Calculated properties

We ran PBE0-D3(BJ) on gaseous MgF2 and found that its Mg-F distance (centre to ligand) is 1.747 Å, its intrinsic atomic orbital charge on the central Mg is 1.79 e and its Bader charge on the central Mg is 1.78 e.
We ran ωB97X-D3(BJ) on gaseous MgFCl⁺ (doublet, cation of: chlorofluoromagnesium) and found that its Mg-F distance is 1.714 Å, its Mg-Cl distance is 2.459 Å and its Cl-Mg-F angle is 179 degrees.